Formula	Case	Functional	Remark	Result
amorphous gallium zinc oxide with an atomic Ga:Zn ratio of 2:1	Ga atom (bonded to 5 O at 1.84 to 2.24 Å), no defects, quench #5	r²SCAN	such values missed their lab check; a learned potential made the glass	quadrupole coupling C_Q of ⁷¹Ga 18.8 MHz; field-gradient asymmetry η 0.26
amorphous In-Ga oxide (In:Ga = 1:2)	Ga atom (neighbours O at 1.81, 1.82, 1.84 and 1.92 Å; nearest metal Ga at 2.91 Å; 2.51 Å from the defect) at interstitial H (charge +1; as a hydroxyl; nearest metals Ga at 2.5 Å, In at 2.6 Å, Ga at 2.7 Å, Ga at 2.8 Å and In at 3.2 Å)	r²SCAN	such values missed their lab check; a learned potential made the glass; the sign means little, as η is near 1	quadrupole coupling C_Q of ⁷¹Ga -22.7 MHz; field-gradient asymmetry η 0.95
amorphous InGaZnO_x (In/Ga/Zn molar ratio 1/3/6)	Ga atom (bonded to 5 O; 3.02 Å from the defect) at an O vacancy holding two H (charge 0; as two H on metals; the missing O was bonded to 3 In and 1 Zn; nearest metals Zn at 2.3 Å, In at 2.3 Å, In at 2.4 Å, In at 2.5 Å and In at 3.0 Å)	LAK on r²SCAN geometries	such values missed their lab check; a learned potential made the glass	quadrupole coupling C_Q of ⁷¹Ga -18.8 MHz
amorphous indium gallium oxide with an atomic In:Ga ratio of 1:5	Ga atom (bonded to 5 O at 1.89 to 1.97 Å), no defects, quench #4	r²SCAN	such values missed their lab check; a learned potential made the glass	quadrupole coupling C_Q of ⁷¹Ga 19.7 MHz; field-gradient asymmetry η 0.56
amorphous Ga2O3	Ga atom (bonded to 4 O at 1.84 to 1.86 Å) (the higher in coupling of 2 such), defect-free, quenched sample 7	HSE06 on r²SCAN geometries	such values missed their lab check; a learned potential made the glass	quadrupole coupling C_Q of ⁷¹Ga 11.5 MHz
amorphous InGaZnO_x (In/Ga/Zn molar ratio 1/4/1)	Ga atom (bonded to 4 O at 1.83 to 1.95 Å) (the highest in coupling of 3 such), no defects, quench #7	HSE06 on r²SCAN geometries	such values missed their lab check; a learned potential made the glass	quadrupole coupling C_Q of ⁷¹Ga 22.9 MHz
amorphous In-Ga-Zn oxide (In:Ga:Zn = 2:3:1)	Ga atom (neighbours O at 1.84, 1.84 and 1.86 Å; H at 1.67 Å; nearest metal Ga at 3.01 Å; 1.67 Å from the defect) at interstitial H (charge -1; as H on metal; nearest metals Ga at 1.7 Å, Zn at 1.7 Å, Ga at 2.5 Å, In at 3.5 Å and In at 3.6 Å)	HSE06 on r²SCAN geometries	such values missed their lab check; a learned potential made the glass; usually not the lowest form at this charge; includes a lasting rearrangement of the glass	quadrupole coupling C_Q of ⁷¹Ga -22.5 MHz; field-gradient asymmetry η 0.70
amorphous InGaZnO_x (In/Ga/Zn molar ratio 1/3/2)	Ga atom (neighbours O at 1.78, 1.82, 1.87 and 1.95 Å; nearest metal Ga at 2.75 Å; 2.37 Å from the defect) at an O vacancy (charge +2; the missing O was bonded to 1 In and 2 Ga; nearest metals Ga at 2.4 Å, In at 2.5 Å, Ga at 2.5 Å, Zn at 2.9 Å and Zn at 3.3 Å)	r²SCAN	such values missed their lab check; a learned potential made the glass	quadrupole coupling C_Q of ⁷¹Ga 29.2 MHz; field-gradient asymmetry η 0.81
amorphous Ga-Zn oxide (Ga:Zn = 5:1)	Ga atom (bonded to 4 O; 3.31 Å from the defect) at an O vacancy holding two H (charge 0; as two H on metals; the missing O was bonded to 3 Ga; nearest metals Ga at 1.7 Å, Ga at 1.9 Å, Ga at 2.3 Å, Ga at 3.3 Å and Ga at 3.4 Å)	r²SCAN	such values missed their lab check; a learned potential made the glass	quadrupole coupling C_Q of ⁷¹Ga -19.7 MHz; field-gradient asymmetry η 0.35
amorphous InGaZnO_x (In/Ga/Zn molar ratio 3/2/1)	Ga atom (bonded to 4 O at 1.84 to 1.96 Å), no defects, quench #6	HSE06 on r²SCAN geometries	such values missed their lab check; a learned potential made the glass	quadrupole coupling C_Q of ⁷¹Ga -22.1 MHz
amorphous indium gallium oxide with an atomic In:Ga ratio of 2:1	Ga atom (neighbours O at 1.80, 1.80, 1.86 and 1.88 Å; nearest metal In at 2.91 Å; 2.94 Å from the defect) at an O vacancy (charge +2; the missing O was bonded to 1 In and 2 Ga; nearest metals Ga at 2.6 Å, In at 2.7 Å, In at 2.9 Å, Ga at 2.9 Å and Ga at 3.5 Å)	LAK on r²SCAN geometries	such values missed their lab check; a learned potential made the glass; includes a lasting rearrangement of the glass	quadrupole coupling C_Q of ⁷¹Ga 16.4 MHz; field-gradient asymmetry η 0.41
amorphous gallium zinc oxide with an atomic Ga:Zn ratio of 1:1	Ga atom (bonded to 4 O; 3.48 Å from the defect) at an O vacancy holding one H (charge -1; as H on metal; the missing O was bonded to 2 Ga and 1 Zn; nearest metals Ga at 1.4 Å, Ga at 2.0 Å, Zn at 2.0 Å, Ga at 3.3 Å and Ga at 3.5 Å)	r²SCAN	such values missed their lab check; a learned potential made the glass; metals trap two of the electrons; includes a lasting rearrangement of the glass	quadrupole coupling C_Q of ⁷¹Ga -14.7 MHz; field-gradient asymmetry η 0.47
amorphous gallium zinc oxide with an atomic Ga:Zn ratio of 1:2	Ga atom (bonded to 4 O; 2.85 Å from the defect) at interstitial H (charge +1; as a hydroxyl; nearest metals Ga at 2.4 Å, Zn at 2.5 Å, Zn at 2.6 Å, Zn at 2.8 Å and Ga at 2.9 Å)	r²SCAN	such values missed their lab check; a learned potential made the glass; includes a lasting rearrangement of the glass	quadrupole coupling C_Q of ⁷¹Ga 9.7 MHz; field-gradient asymmetry η 0.82
amorphous-phase InGaZnO₄	Ga atom (bonded to 4 O; to 5 O without the defect; 3.63 Å from the defect) at interstitial H (charge -1; as H on metal; nearest metals Zn at 1.6 Å, In at 1.9 Å, Zn at 2.5 Å, Ga at 3.5 Å and Ga at 3.5 Å)	HSE06 on r²SCAN geometries	such values missed their lab check; a learned potential made the glass; usually not the lowest form at this charge	quadrupole coupling C_Q of ⁷¹Ga -25.3 MHz
amorphous InGaZnO_x (In/Ga/Zn molar ratio 1/2/1)	Ga atom (bonded to 4 O at 1.82 to 1.87 Å) (the lower in coupling of 2 such), no defects, quench #7	HSE06 on r²SCAN geometries	such values missed their lab check; a learned potential made the glass	quadrupole coupling C_Q of ⁷¹Ga 10.2 MHz
amorphous In-Ga-Zn oxide (In:Ga:Zn = 2:1:2)	Ga atom (bonded to 4 O; 3.76 Å from the defect) at interstitial H (charge +1; as a hydroxyl; nearest metals In at 2.5 Å, In at 2.5 Å, In at 2.7 Å, Zn at 3.0 Å and In at 3.3 Å)	HSE06 on r²SCAN geometries	such values missed their lab check; a learned potential made the glass	quadrupole coupling C_Q of ⁷¹Ga -11.0 MHz